Within r2SCAN, Mn migration by the interstitial mechanism in beta-Ga2O3 (C2/m) (path: the lowest for long-range travel along one line, charge +2) (remark: a rival form or path lies close; the supercell may bias an open shell's anisotropy; it may have changed its form; not checked against measurements) is found to have an Em at -2% biaxial (001) in-plane strain of 0.955 eV.
Mg_i migration in monoclinic ZrO2 (#14) (path: the lowest for long-range travel, charge +2) was studied in r2SCAN (remark: a rival form or path lies close; it may have changed its form; not checked against measurements), where its Em at -2% biaxial (001) in-plane strain equals 2.451 eV and its Em at +2% biaxial (001) in-plane strain equals 2.327 eV.